Simulation summary

Task: estimate the rev-vdW-DF2 result for splitting of MoO2(CH3)I* into co-products MoO2I* and CH3* on the (110) face of molybdenum (remark: the barrier may be too low, as DFT didn't follow the whole path).
Answer: Mo-C distance in the transition state (breaking bond) 2.99 Å, magnitude of the transition state's imaginary frequency (rigid slab) 147 cm-1, net Bader charge on the adsorbate in the transition state -2.31 e and zero-point correction to the forward barrier -0.05 eV